First-principles data

Within r²SCAN, a Bi1 La1 O4(001) slab (C2/c, no. 15) (4.1 Å slab) is found to have an IP of 6.09 eV.
Within HSE, a Be1 Cd2 O3(110) slab (Cmc21, no. 36) (10.0 Å slab) is found to have an IP of 6.15 eV.
Within HSE, a La1 S1 Se1 Tl1(11-20) slab (R3m, no. 160) (8.6 Å slab) is found to have an IP of 4.86 eV.
Within r²SCAN, a β-NaFeO2-type CdGeN2(010) slab (6.9 Å slab) is found to have an IP of 5.85 eV.
an O3 Sn1 Zn1(010) slab (Pnc2, no. 30) (15.6 Å slab) was studied in GGA-PBEsol, where its IP equals 5.99 eV.
Within r2SCAN+rVV10, an O3 V1 Zn1(001) slab (P-1, no. 2) (15.0 Å slab) is found to have an IP of 5.17 eV.
a Mg1 Se3 Zn2(100) slab (I-4m2, no. 119) (6.1 Å slab) was studied in HSE, where its IP equals 6.35 eV.
a Mg1 Se2 Sr1(10-10) slab (R-3m, no. 166) (9.5 Å slab) was studied in HSE (remark: doubtful: the cells may differ in a second way, such as a distortion that only some of them made, so their differences needn't come from the stated change), where its IP equals 4.88 eV.
Within r2SCAN+D3(BJ), an Ag1 Cu1 In2 Se4(100) slab (I-42m, no. 121) (5.9 Å slab) is found to have an IP of 5.57 eV.
Within GGA-PBEsol, an Al3 In1 P3 Sb1(11-20) slab (R3m, no. 160) (10.1 Å slab) is found to have an IP of 5.02 eV.
a Ga1 H2 K1(001) slab (Cmcm, no. 63) (4.5 Å slab) was studied in GGA-PBEsol, where its IP equals 3.27 eV.
a Cd1 Hg4 Se2 Te3(100) slab (I-4m2, no. 119) (9.0 Å slab) was studied in HSE, where its IP equals 5.58 eV.
Within HSE, a two-dimensional (2D) nanosheet of P1 S1 Y1 Zn1 is found to have an IP of 6.74 eV.
an Al1 Hf1 Nb1 O6(100) slab (P42nm, no. 102) (9.3 Å slab) was studied in GGA-PBEsol, where its IP equals 7.64 eV.
a Hf1 O4 V1(001) slab (Pmmm, no. 47) (10.0 Å slab) was studied in HSE, where its IP equals 8.98 eV.
Within HSE, an Ag1 S1 Se2 Sr1 Y1(110) slab (Cmcm, no. 63) (11.8 Å slab) is found to have an IP of 5.54 eV.